Compound	Space group	Case	Method	Result
tetragonal K₂TlVSe₄ (potassium thallium vanadium selenide)	I4̄2m	(001) face, 19.1 Å thick layer	PBEsol	surface energy 0.21 J m-2
trigonal La-Au-Zn-Ga compound LaAu₂ZnGa₂	P3̄m1	-	PBEsol	formation enthalpy -0.54 eV atom⁻¹